DFT results

PBEsol predicts that a (0001)-oriented film of MoRu$_{2}$ (approximately 13 Å thick, with Fe on the outermost Ru sites) has a computed band gap of 0.00 eV.

As measured, Fe2O3 (haematite, R-3c) has a mean surface energy of 1.357 J/m² (surface free energy in vacuo). rigid-ion Morse (force field) predicts that a (11-20) slab of α-Fe$_{2}$O$_{3}$ in R-3c (slab thickness = 9.4 Å) has a surface energy of 3.74 J/m2.

rVV10 gives BiGaSnTe in R3m a density of states within about 0.4 eV of the Fermi level of 0.180 states/eV per atom.

PET-MAD-S 1.6 (machine-learned potential) gives a (11-20) slab of SrMg$_{2}$Rh in R3m (slab thickness = 11.5 Å) a surface energy of 0.80 J/m2.